pristine Cu(111), reaction Ru(chd)(CO)3 → Ru(CO)3* + chd* (Ru(chd)(CO)3 = tricarbonyl(1,3-cyclohexadiene)ruthenium), 0.88 nm² supercell
functional: rev-vdW-DF2//r2SCAN+rVV10
remark: not checked against measurements
annealed-surface reaction energy, separated reactants to adsorbed products: -1.11 eV

4H-silicon carbide, Zn_Si center, polytype 4H, h site of the Si sublattice, defect charge -2
functional: HSE06 (partly with r2SCAN force constants) + T-matrix
remark: not checked against measurements; the defect's scattering is probably a little low; a weak resonance can come from the cell's size; from a small supercell, whose images affect the defect strongly
frequency of resonant phonon scattering: 5.4 THz

amorphous In-Ga-Zn oxide (In:Ga:Zn = 3:2:1), In atom (neighbours O at 2.06, 2.10, 2.11, 2.14 and 2.24 Å; nearest metal Ga at 2.98 Å; 6.04 Å from the defect) at an O vacancy holding one H (charge 0; as H on metal; the missing O was bonded to 2 In, 1 Ga and 1 Zn; nearest metals Ga at 1.9 Å, In at 2.4 Å, Zn at 2.5 Å, In at 2.6 Å and In at 3.6 Å)
functional: DFT-r2SCAN
remark: a learned potential made the glass; it may ionize in a larger cell; this form is never the stable one in HSE06
integrated s spin density within the atom's PAW sphere: 0.002 electrons
p component of the local spin magnetization in the PAW sphere: 0.000 electrons
nd↑ − nd↓ in the atom's PAW sphere: 0.000 electrons

α-cristobalite SiO2(101) with 4.9 Q³ silanols/nm², F atom (bonded to Ga; accepting an H bond from O; one of 2 alike) of intact adsorbed GaF3, adsorbate coverage of 0.61 per nm²
functional: r2SCAN ΔSCF on r2SCAN+rVV10 geometries
remark: not checked against measurements
EB(F 1s) − EB(F 1s, F bonded to Ga in GaF3 gas): -1.56 eV
F 1s initial-state shift vs. Ga-bound F in GaF3(g): -0.70 eV
final-state contribution to the F 1s core-level shift relative to F bonded to Ga in gas-phase GaF3: -0.86 eV

cubic boron phosphide, W_B center
functional: DD-RSH-CAM
nearest-neighbour W–P distance, charge state +1: 2.23 Å
distance of the W atom from the lattice site, charge +1: 0.16 Å
nearest-neighbour W–P distance, charge state 0: 2.21 Å
distance of the W atom from the lattice site, charge 0: 0.09 Å

β-Ga2O3 (C2/m), vacancy of O, on the O site with 3 Ga neighbours at a mean 1.87 Å, net spin 1 μB at charge +1 and 0 μB at charge 0, in a metastable form at charge +1
functional: r2SCAN + one-dimensional multiphonon theory with HSE06 coupling
remark: one charge is never the lowest (negative U); such values missed their lab check badly, and real capture can be far faster
electron-capture cross section of the +1 charge state at 300 K, direct multiphonon process: 1.5e-13 cm²

5-atom Bi nucleus on H-terminated Si(111) (1 H per top Si), most stable flat-lying geometry
functional: r2SCAN+rVV10
remark: the program warned about an electronic state
shortest Bi-Bi internuclear distance in the cluster: 2.83 Å
shortest interatomic distance to H in the surface: 3.07 Å
net Bader charge of the cluster: 0.13 e
ms of the cluster (Hirshfeld, net): 1.0 μ_B
binding energy of the cluster to the surface, relative to the free cluster in the same frozen geometry (positive if bound): 0.67 eV

the gas-phase reaction Co(CO)2(NO)(PEt3) → Co(CO)(NO)(PEt3) + CO
functional: a collision-limit estimate on PBE0-D3(BJ)
remark: not checked against measurements; the functionals disagree widely
log10 of an upper bound on the high-pressure rate constant in s⁻¹ at 200 °C: 1.5
log10 of an upper bound on the high-pressure rate constant in s⁻¹ at 300 °C: 4.5
log10 of an upper bound on the high-pressure rate constant in s⁻¹ at 400 °C: 6.6

NH3 on the bare In0.5Ga0.5As(110) surface, molecular adsorption, coverage 0.69 nm⁻²
functional: ωB97M-V//r2SCAN+rVV10
remark: the same calculation in r2SCAN+rVV10 missed its lab check; the alloy is an ordered stand-in
adsorption energy, defined as E(adsorbate/surface) − E(surface) − E(free adsorbate): -1.28 eV

[Cu(C2HO4)(H2O)2] in aqueous solution, roughly seesaw, singlet, ligand bound by 2 carboxyl O, protonated at carboxyl O; ligand, in any protonation state: oxalate
functional: B3LYP-D4/C-PCM with 12 explicit outer waters
average bond distance between Cu and the carboxyl O of the ligand: 2.264 Å
mean Cu–O(aqua) distance: 2.113 Å
number of H-bonds donated by the solute to the outer waters: 4
no. of H-bonds accepted from outer H₂O: 4

AlN (aluminum nitride), Cl_N center, defect charge of +2
functional: DFT-HSE06
smallest eigenvalue of the on-site force-constant matrix of Cl: 9.8 eV/Å²
intermediate principal value of the onsite force-constant tensor Φii of the chlorine atom: 11.6 eV/Å²
maximum principal value of the onsite force-constant tensor Φii of the chlorine atom: 11.6 eV/Å²

gas-phase reaction of CuCl with SiH2Cl2 giving the oxidative-addition product Cu(SiH2Cl)Cl2
functional: r2SCAN-D4//ωB97X-D3(BJ)
remark: the same calculation in ωB97M-V missed its lab check on activation energies
enthalpy of activation at 298 K (triplet pathway, from separated reactants): 177.1 kJ/mol